First-principles data

Task: estimate the rev-vdW-DF2 result for Ru on W's site beside an adatom of H in free-standing monolayer 2H-WS2 (remark: a lower bound, as the guest's own compounds aren't counted; not checked against measurements).
Answer: formation energy when neutral (W-rich, with Ru from hcp Ru and H from H2 gas) 3.12 eV and formation energy when neutral (S-rich, with Ru from hcp Ru and H from H2 gas) 0.63 eV

Q: What does HSE06 hybrid DFT give for P on S's site in free-standing monolayer MoS2 (2H) under 2% biaxial compression (remark: a lower bound, as the guest's own compounds aren't counted; not checked against measurements)?
A: The formation energy when neutral (Mo-rich, with P from black P) is 0.78 eV and the formation energy when neutral (S-rich, with P from black P) is 2.22 eV.

Q: What does rev-vdW-DF2 give for iron on the nitrogen site in freestanding monolayer h-BN (remark: depends on the cell's size; not checked against measurements)?
A: The formation energy when neutral (from bcc Fe and N2 gas) is 8.33 eV.

Task: estimate the HSE06 hybrid DFT result for free-standing 1T-ZrS2 monolayer with Si at the S site (remark: depends on the cell's size; a lower bound, as the guest's own compounds aren't counted; not checked against measurements).
Answer: formation energy when neutral (Zr-rich, with Si from diamond-structure Si) 2.12 eV and formation energy when neutral (S-rich, with Si from diamond-structure Si) 4.77 eV